{"compound": "silicon carbide", "space_group": "P6_3mc, hexagonal", "system": "Si-site Ga at an a-type TED, 4H polytype, Burgers vector 1/3⟨11-20⟩, line along [0001], glide plane (1-100), lowest core structure found, one defect per 10.1 Å of line", "method": "r2SCAN", "distance between gallium and its closest atom in the bulk, charge -1 [Å]": 2.00, "net charge on the gallium atom from Löwdin population analysis, for the bulk defect with total charge -1 [e]": 0.53}